formula  method  remark  hole barrier from the film into the substrate [eV]  electron barrier from the substrate into the film [eV]
rhombohedral In$_6$WO$_{12}$(0001)/orthorhombic KO(111) interface  r2SCAN+rVV10 with HSE06 band edges  -  -2.96  -3.48
orthorhombic Na$_2$PtO$_2$(001)/monoclinic Ga$_2$O$_3$(100) interface  r2SCAN+rVV10 with HSE06 band edges  -  2.84  1.86
tetragonal ZnF$_2$(100)/cubic LaP(100) interface  r2SCAN+rVV10 with HSE06 band edges  -  -4.85  1.23
trigonal Sm$_2$O$_2$S(01-11)/tetragonal SnO$_2$(100) interface  r2SCAN+rVV10 with HSE06 band edges  4f levels left out  1.97  3.05
cubic MgAl$_2$O$_4$(110)/cubic CaF$_2$(110) interface  r2SCAN+rVV10 with HSE06 band edges  -  1.72  -0.506
cubic CsAu(110)/tetragonal HgI$_2$(001) interface  r2SCAN+rVV10 with HSE06 band edges  -  1.98  1.28
tetragonal Ga$_2$Te$_5$(121)/cubic Si(111) interface, fit 3  r2SCAN+rVV10 with HSE06 band edges  -  -0.476  -0.0962
monoclinic ZrMo$_2$O$_8$(001)/monoclinic TaON(111) interface  r2SCAN+rVV10 with HSE06 band edges  -  -1.21  0.0403
P4/nmm LaCuOS(001) on P4/nmm BaZrN2(001)  r2SCAN+rVV10 with HSE06 band edges  -  -0.0678  0.805
tetragonal Pr$_2$O$_2$Te(101)/cubic GaAs(111)B interface, fit 2  r2SCAN+rVV10 with HSE06 band edges  4f levels left out  -1.34  -0.396
I4/mmm La2O2Te(101) on Fm-3m CaS(100), fit 2  r2SCAN+rVV10 with HSE06 band edges  -  1.04  0.264
F-43m ZnS(110) on P31c Si3N4(10-10)  r2SCAN+rVV10 with HSE06 band edges  -  0.572  -2.17
tetragonal MgGeAs$_2$(110)/tetragonal Nd$_2$O$_2$Te(101) interface  r2SCAN+rVV10 with HSE06 band edges  4f levels left out  -0.452  -1.11
tetragonal Ag$_2$BaGeS$_4$(001)/tetragonal MgTa$_2$O$_6$(100) interface  r2SCAN+rVV10 with HSE06 band edges  -  2.57  -0.248
I4122 CdAs2(100) on R-3c AlF3(0001)  r2SCAN+rVV10 with HSE06 band edges  -  6.82  -3.02
hexagonal ZnS(10-10) [4H polytype]/monoclinic AlNbO$_4$(001) interface  r2SCAN+rVV10 with HSE06 band edges  -  2.21  0.536